{"formula": "Ru2ZnSi", "sg": "P4/mmm", "xc": "PET-OMAD-S (machine-learned potential)", "volume [A^3/atom]": 13}
{"formula": "ordered Ge₁.₅Sn₁.₅N₄", "sg": "R3̄m", "case": "bismuth replacing tin, sublattice concentration 1/6", "xc": "r²SCAN", "substitutional energy [eV]": 3.5}
{"formula": "Sr₃CaZn₂W₂O₁₂", "sg": "P1", "xc": "PET-OMAD-S (machine-learned potential)", "Voigt–Reuss–Hill shear modulus [GPa]": 57.32, "modulus of elasticity (Hill average) [GPa]": 151.7, "highest zone-center phonon frequency of the computed cell [cm^-1]": 813.7, "enthalpy of mixing ΔH_mix from the P21/c end members Sr₂ZnWO₆ and Ca₂ZnWO₆ [meV per atom]": 7.582}
{"formula": "Ga₃As₂Sb", "sg": "P3m1", "xc": "GGA-PBE", "volume [A^3/atom]": 26}
{"formula": "In₄SbAs₂P", "sg": "P4̄2m", "xc": "PET-OMat-S+D3(BJ) (machine-learned potential)", "Voigt–Reuss–Hill shear modulus [GPa]": 24.60, "modulus of elasticity (Hill average) [GPa]": 63.71, "highest zone-center phonon frequency of the computed cell [cm^-1]": 284.9, "enthalpy of mixing ΔH_mix from the P4̄3m end members In₄As₃P and In₄Sb₃P [meV per atom]": 11.92, "Poisson's ratio (Voigt–Reuss–Hill average)": 0.295, "Vickers hardness H_V from an empirical formula [GPa]": 3.715}
{"formula": "Ga₃AsSb₂", "sg": "I4̄m2", "case": "(100) face, t_film = 6.3 Å", "xc": "GGA-PBEsol", "mean nearest-neighbor separation [Å]": 2.554, "z_max − z_min of the slab's atomic positions [Å]": 4.853, "minimum distance between any two atoms [Å]": 2.450}
{"formula": "ordered AlSe₀.₅S₀.₅", "sg": "P3m1", "case": "two-dimensional crystal, number of layers: 4", "xc": "PBE+D3(BJ)", "cleavage energy [J/m^2]": 0.3}
{"formula": "MgBe₂As₂", "sg": "P3̄m1", "case": "(112̄0) face, t_film = 11.3 Å", "xc": "r²SCAN", "electron affinity χ [eV]": 3.6}